First-principles data

surface site with coordination number 5 on α-AlF₃(011̄2), reaction Al* + 3 F* + THF(g) → Al vacancy + AlF3(THF)(g) at a top Al atom (originally bonded to 5 F), 1.92 nm² cell | rev-vdW-DF2//r2SCAN+rVV10 (remark: not checked against measurements) | overall reaction energy per atom removed 3.16 eV
(100)-oriented β-ZrF₄ surface, reaction Zr* + 4 F* + 3 C2H6(g) → Zr vacancy + ZrF(C2H5)3(g) + 3 HF(g) at a top Zr atom (originally bonded to 6 F), 1.54 nm² cell | ωB97M-V//r2SCAN+rVV10 (remark: r2SCAN+rVV10 missed its lab check on which materials etch) | overall reaction energy per atom removed 11.01 eV
F-terminated β-Ga₂O₃(010) (11.6 F/nm²), reaction Ga* + 3 F* + PEt3(g) → Ga vacancy + GaF3(PEt3)(g) at a top Ga atom (originally bonded to 3 F and 2 O), 1.37 nm² cell | HSE06-D3(BJ)//r2SCAN+rVV10 (remark: not checked against measurements; the surface is metastable, as it has a lower form) | overall reaction energy per atom removed 2.42 eV
ScF₃ (bulk) in Pm-3m, etch reaction ScF3(s) + CH3OH(g) → ScF2(OCH3)(g) + HF(g) | rev-vdW-DF2//r2SCAN+rVV10 (remark: only r2SCAN+rVV10 has a lab check's verdict) | overall reaction energy per atom removed 3.73 eV
InF₃ (bulk) in R-3c, etch reaction InF3(s) + 2 CO(g) → InF3(CO)2(g) | r2SCAN+rVV10 | overall reaction energy per atom removed 2.65 eV
fluorinated α-Al₂O₃ (0001) surface with an F coverage of 15.3 nm⁻², reaction Al* + 3 F* + SiI4(g) → Al vacancy + AlF2I(g) + SiFI3(g) at a top Al atom (originally bonded to 3 O and 3 F), 1.37 nm² cell | r2SCAN+rVV10 (remark: this method missed its lab check on which materials etch) | overall reaction energy per atom removed 4.60 eV
fluorine-passivated wurtzite ZnO(101̄0) with 11.9 fluorine atoms per nm², reaction Zn* + 2 F* + CH3COOH(g) → Zn vacancy + ZnF(CH3COO)(g) + HF(g) at a top Zn atom (originally bonded to 4 F and 1 O), 1.34 nm² cell | ωB97M-V//r2SCAN+rVV10 (remark: r2SCAN+rVV10 missed its lab check on which materials etch; the surface is metastable, as it has a lower form) | overall reaction energy per atom removed 2.46 eV
(0001)-oriented LaF₃ surface, reaction La* + 3 F* + 3 CH3COOH(g) → La vacancy + La(CH3COO)3(g) + 3 HF(g) at a top La atom (originally bonded to 9 F), 1.33 nm² cell | rev-vdW-DF2//r2SCAN+rVV10 (remark: r2SCAN+rVV10 missed its lab check on which materials etch) | overall reaction energy per atom removed 5.19 eV